First-principles data

When the point defect Ni_Ba in rhombohedral barium titanium oxide is calculated with DD-RSH-CAM (remark: the carriers may be the host's own; a charge may not be stable; this method missed its lab check), the lowest thermodynamically stable charge state is -2 e.
When substitutional Cl on the O site in amorphous In-Zn-O (In:Zn = 1:1) (O site, d(In–O) = 2.08, 2.12, 2.15 Å in the defect-free cell) is calculated with DFT-r2SCAN (remark: a learned potential made the glass; not checked against measurements; one site in one model; one of its charges may have a lower form; may include the glass's own relaxation; includes a lasting rearrangement of the glass; in a larger cell the conduction band may take its electrons), the (-1/+1) thermodynamic transition level below the conduction band edge is -0.91 eV.
When a Zn atom (bonded to 4 O; 3.97 Å from the defect) at interstitial H (charge -1; as a hydroxyl; nearest metals Zn at 2.5 Å, Ga at 2.5 Å, Zn at 2.6 Å, Ga at 2.7 Å and Zn at 2.8 Å) in amorphous In-Ga-Zn-O (In:Ga:Zn = 1:1:2) is calculated with LAK on r²SCAN geometries (remark: such values missed their lab check; a learned potential made the glass; metals trap two of the electrons, and in HSE06 such forms are almost never as stable as charge +1; includes a lasting rearrangement of the glass), the ⁶⁷Zn C_Q is 12.9 MHz.
When the first intermediate in the aqueous cleavage of the Zr-O bond of Zr(OH)3-OZr(OH)3 (a cluster model of ZrO2) by H2O2 (keeping its O-O bond) (3 further explicit waters, etchant at 1 mol/L, a path on which the metal first binds the new group; at this point: with the bond whole and a new group other than water on the metal) is calculated with B3LYP-D4/C-PCM, the d(Zr–O) for the bond to the leaving group is 2.217 Å.
When a surface Al atom (bonded to 7 Al, and to O of the adsorbate; 0.2 Å above the adsorbate-free surface's top heavy atom) beside intact adsorbed HCOOH on clean Al(111) surface (coverage 0.91 × 10¹⁴ cm⁻²) is calculated with r²SCAN+rVV10, the shortest Al-Al bond distance is 2.73 Å, the length of the longest aluminum–aluminum bond is 2.96 Å and the substrate–adsorbate bond distance d(Al–O) is 1.80 Å.
When the Sc_Al-N_i associate in aluminium nitride (charge +1, spin 1, about Cs symmetry, nucleus: Sc with 6 N at 2.02 to 2.55 Å, part of the defect, 2.14 Å from the atom with the most spin) is calculated with r²SCAN on HSE06 geometries (remark: not checked against measurements), the CQ(⁴⁵Sc) is -39.4 MHz.
We ran harmonic transition-state theory on rev-vdW-DF2 on C2H5(ads) → C2H4(ads) + H(ads) on Al/Cu-terminated η2-CuAl(001) in the b < c < a axis setting (remark: this method missed its lab check on barriers) and found that its log10 of the forward rate constant in s⁻¹ at 200 °C is -0.4, its log10 of the forward rate constant in s⁻¹ at 300 °C is 1.8, its log10 of the forward rate constant in s⁻¹ at 400 °C is 3.3 and its log₁₀(k_−1/s⁻¹), reverse step, per site with θ = 1 for each reacting adsorbate, T = 300 °C is 2.8.
We ran rev-vdW-DF2 on SiHI* on Si-terminated HfSi(210) (cell axes b < c < a) (remark: this method missed its lab check) and found that its formation energy relative to SiH4(g), HI(g) and H2(g) is -2.05 eV.